Computed values

Li1 O6 Os1 Sc2 (space group P21/c), (001)-plane biaxial strain: +1.5%
functional: GW (G₀W₀@r²SCAN)
calculated band gap E_g: 1.90 eV

Co3 Ni3 Ru2 Ta2 Ti2 (space group R3m)
functional: GGA-PBEsol
calculated band gap E_g: 0.00 eV